Calculated properties

Li4RaSb2 (R-3m) | HSEsol | Debye characteristic temperature from elastic data 255.4 K
Li4SrSb2 (R-3m) | PBEsol | Debye characteristic temperature from elastic data 309.7 K
Lu3AgO6 (P-1) | HSE12 | Debye characteristic temperature from elastic data 407.1 K
LaAgPt2Al2 (Cccm) | PET-OMat-S (machine-learned potential) | Debye characteristic temperature from elastic data 289.5 K
CaCdOS (P63mc) | PBEsol | Debye characteristic temperature from elastic data 324.3 K
Na2AsPS4 (P1) | LDA | Debye characteristic temperature from elastic data 235.9 K
YScIn2N4 (R-3m) | PBEsol | Debye characteristic temperature from elastic data 530.3 K
Sc2Sn2O7 (C2/m) | MACE-MPA-0 (machine-learned potential) | Debye characteristic temperature from elastic data 386.4 K
Y3Lu5O4 (C2) | PBEsol | Debye characteristic temperature from elastic data 311.5 K
PtCu3 (P63/mmc) | PET-OMAD-S (machine-learned potential) | Debye characteristic temperature from elastic data 282.4 K
Cu2GeSe3 (Cmc21) | PET-MAD-S 1.6 (machine-learned potential) | Debye characteristic temperature from elastic data 255.1 K [expt.: Cu2GeSe3 (Imm2): Debye temperature 168 K]
BaPdCuGa (R3m) | HSE06 | Debye characteristic temperature from elastic data 198.8 K
MgSc2Hf (P4/mmm) | PBEsol | Debye characteristic temperature from elastic data 303.8 K
W2Ta2C3 (C2/m) | HSE06 | Debye characteristic temperature from elastic data 494.5 K
MnRh2Sn (I4/mmm) | SevenNet-0 (machine-learned potential) | Debye characteristic temperature from elastic data 223.5 K
Ga3SeP2 (Immm) | PBEsol | Debye characteristic temperature from elastic data 389.3 K
In4P3As (P3m1) | PBEsol | Debye characteristic temperature from elastic data 275.6 K
ScSb2O4Cl (P4/mmm) | PBEsol | Debye characteristic temperature from elastic data 415.7 K
Hf2MoN3 (Immm) | PBEsol | Debye characteristic temperature from elastic data 451.9 K
CsRbPdH4 (Pmmm) | N12 | Debye characteristic temperature from elastic data 174.1 K
ZrAgAl (P-6m2) | BLYP | Debye characteristic temperature from elastic data 332.4 K
HfMoGa (I4mm) | PBEsol | Debye characteristic temperature from elastic data 324.0 K
Sc2SbS (P-6m2) | PBEsol | Debye characteristic temperature from elastic data 375.3 K
RbCrS2 (R3m) | PBEsol | Debye characteristic temperature from elastic data 354.7 K
AlGa2P2Sb (Cm) | PET-OMAD-S (machine-learned potential) | Debye characteristic temperature from elastic data 352.2 K
BeZn2S2Se (P3m1) | PBEsol | Debye characteristic temperature from elastic data 368.7 K
Ag2CdZrTe4 (I-42m) | PBEsol | Debye characteristic temperature from elastic data 115.3 K
ScRhPd2 (P4/mmm) | HSE06 | Debye characteristic temperature from elastic data 357.9 K
NiAu2Zn (P4mm) | PBEsol | Debye characteristic temperature from elastic data 179.4 K
TiSiC2 (P63mc) | PBEsol | Debye characteristic temperature from elastic data 680.0 K
Na2HgCl4 (Cmmm) | PBEsol | Debye characteristic temperature from elastic data 178.7 K
GaAl5P6 (Pmm2) | PET-OMAD-S (machine-learned potential) | Debye characteristic temperature from elastic data 488.7 K